[HISS] oxygen vacancy (V_O) in amorphous indium zinc oxide with In:Zn = 5:1, Fermi level at the conduction band minimum, against ½O2 (remark: a learned potential made the glass; not checked against measurements): standard deviation over samples of the lowest formation energy plus long-range migration barrier (charge +2) = 0.23 eV
[HSE06 (relaxed in HSE06)] interstitial H in amorphous In-Ga-Zn oxide (In:Ga:Zn = 3:1:2), Fermi level at the conduction band minimum, against ½H2 (remark: a learned potential made the glass; the activation energy is too high, to judge by measurements): standard deviation over samples of the lowest formation energy plus long-range migration barrier (charge +1) = 0.13 eV